SOGGA predicts that Zr4SeS3 [I4mm, #107] (remark: doubtful) has an energy of mixing from ZrS and ZrSe in the P4/nmm structure of 21.54 meV/atom.